First-principles data

## PbMg₅S₆ [P3m1]
PET-OMat-S (machine-learned potential) results
E_f: -1.2 eV per atom

## ordered Ti₀.₂₅Zr₀.₇₅SSe [P3m1]
rVV10 results
DOS within ~0.4 eV of EF: 0.449 states/eV per atom
Hill shear modulus: 14.99 GPa
isotropic Young's modulus in the Voigt–Reuss–Hill (VRH) scheme: 39.94 GPa
C11: 118.4 GPa
C12: 47.86 GPa
C13: 16.14 GPa

## Sr2HfH8 [C2/m]
MACE-MPA-0 (machine-learned potential) results
frequency of the lowest Γ-point optical mode (negative values denote imaginary frequencies): -458.8 cm⁻¹

## aluminum phosphate [P2₁]
DFT-r2SCAN results
ΔE (vs. P6422 phase): -2.54 meV per atom

## C₂₈H₁₆S₂ [P2₁/c]
r2SCAN+D3(BJ) results
calculated energy gap: 2.0 eV

## PbSi₆C₃ [R3m]
mBEEF results
remark: doubtful: it includes the strain energy of another functional's geometry
E_f: 0.2 eV per atom

## Ti4MoGeSi2 [Cmmm]
DFT-r2SCAN results
average volume per atom: 15 Å³ per atom

## BaTeCl [C2/m]
SevenNet-l3i5 (machine-learned potential) results
remark: doubtful: it relaxed to a cell whose proportions differ from the given one's by over 8%
E_f: -1.9 eV per atom

## NiMnSb₂O₈ [Cmmm]
DFT-PBEsol results
net spin moment: 0.4 Bohr magnetons per atom

## Zr₂Sn [I4/mcm]
DFT-r2SCAN results
density: 7.270 g cm⁻³
nearest-neighbor distance averaged over all atoms: 2.914 Å
lattice parameter along the a axis: 6.933 Å
c-axis length: 5.724 Å
average distance from the Sn site to its 10 nearest neighbors: 2.975 Å

## Sr3Mg2P4 [C2/m], +2% biaxial strain in the (100) plane, other dimensions held
DFT-PBEsol results
strain energy per atom: 6.998 meV per atom
⟨σ∥⟩ (tension positive): 2.357 GPa

## MoSiO₂ [P3m1]
DFT-HSE06 results
remark: doubtful: it includes the strain energy of another functional's geometry
E_f: -1.1 eV per atom

## C₁₃H₁₆Ru [P2₁2₁2₁], at 2 GPa
HSE06+D3 results
calculated energy gap: 4.2 eV

## AuAlO₂ [R3m]
DFT-PBEsol results
E_f: -1.4 eV per atom

## FrKNaBi [P-3m1]
DFT-r2SCAN results
remark: doubtful: the gap is so narrow that the bands may be inverted
average electron effective mass: 0.08 m0

## rutile germanium dioxide, -0.5% uniaxial strain along [100]
rigid-ion Morse (force field) results
strain energy per atom: 0.247 meV per atom
σ (uniaxial, tension positive): -1.697 GPa